DFT results

- C₆H₇BrN₂O₂ in No. 43: r2SCAN+rVV10 electron effective mass m* 7.60 m0
- Fe₉Ti₂Zr in No. 166: r2SCAN n(Zr 4d) per atom summed over filled states 3.1, band center ε_4d − E_F of occupied Zr states -2.47 eV, n(Ti 3d) per atom summed over filled states 2.9, band center ε_3d − E_F of occupied Ti states -1.93 eV, n(Fe 3d) per atom summed over filled states 6.8, band center ε_3d − E_F of occupied Fe states -2.55 eV
- GaFe₄Cr in No. 74: r2SCAN μ_Cr -2.49 Bohr magnetons, μ_Ga -0.07 Bohr magnetons
- KHgI3 in Pna21: HSE06 calculated band gap 2.88 eV
- ordered K₀.₅Na₀.₅F in No. 166: r2SCAN mean atomic volume 15.2 A^3/atom
- C11H10Cl2N2O4 in P-1: r2SCAN+rVV10 electron effective mass m* 5.50 m0
- Cu₂Pd₂Sr₃Ge₄ in No. 71: r2SCAN Sr 4d projected DOS at the Fermi level (states/eV per Sr atom) 0.49, Pd 4d projected DOS at the Fermi level (states/eV per Pd atom) 0.38, Cu 3d projected DOS at the Fermi level (states/eV per Cu atom) 0.10, Ge 4s projected DOS at the Fermi level (states/eV per Ge atom) 0.024, Ge 4p projected DOS at the Fermi level (states/eV per Ge atom) 0.60
- GeN₂H₄F₂ in No. 12: r2SCAN+rVV10 shifted to the HSE06 gap refractive index in the long-wavelength limit 1.63, ion-clamped dielectric constant 2.67, index of refraction at 589 nm 1.65, birefringence in the long-wavelength limit 0.066, optical birefringence at 589 nm 0.073, V-number 69
- Ag₂Ca in No. 74: r2SCAN Ca-site V_zz 0.27 ×10²¹ V/m², quadrupole asymmetry parameter for calcium 0.23, Ca quadrupolar coupling magnitude 0.264 MHz, highest zero-field quadrupole resonance frequency of the Ca nuclei 0.056 MHz, Ag-site V_zz 5.58 ×10²¹ V/m², quadrupole asymmetry parameter for silver 0.32
- Ta6Mo5Ni in Immm: r2SCAN mean Bader atomic volume of tantalum 15.4 Å^3, mean Bader atomic volume of molybdenum 17.6 Å^3, mean Bader atomic volume of nickel 15.2 Å^3
- C10H24GaN3 in P-1: r2SCAN+rVV10 ∂E_g/∂p 219 meV/GPa, calculated dE_g/d ln V -2.29 eV, calculated dE_g^dir/d ln V -2.29 eV, bulk modulus 10.5 GPa
- Al₅Mg₇La in No. 44: r2SCAN n(La 5d) per atom summed over filled states 2.8, band center ε_5d − E_F of occupied La states -1.85 eV, n(La 4f) per atom summed over filled states 0.2, band center ε_4f − E_F of occupied La states -0.95 eV, n(Al 3p) per atom summed over filled states 2.9, band center ε_3p − E_F of occupied Al states -3.14 eV
- Bi₄Cs₆O₉ in No. 2: r2SCAN mean Bader atomic volume of cesium 35.6 Å^3, mean Bader atomic volume of bismuth 27.5 Å^3, mean Bader atomic volume of oxygen 18.2 Å^3
- Sc₄Sb₃Se in No. 65: r2SCAN modulus of elasticity in shear 45.4 GPa, elastic modulus 113 GPa, Poisson ratio 0.24, density 5.35 g/cc, bulk modulus 73.3 GPa, universal anisotropy factor A_U 0.67
- Ag₄AsSe₅ in No. 79: r2SCAN n(Ag 4d) per atom summed over filled states 9.7, band center ε_4d − E_F of occupied Ag states -4.05 eV, n(As 4s) per atom summed over filled states 1.8, band center ε_4s − E_F of occupied As states -10.76 eV, n(As 4p) per atom summed over filled states 2.8, n(Se 4p) per atom summed over filled states 4.6
- green phase CuDy₂BaO₅: r2SCAN+U shortest Cu–O bond length 1.98 angstrom, shortest Dy–O bond length 2.27 angstrom, shortest Ba–O bond length 2.61 angstrom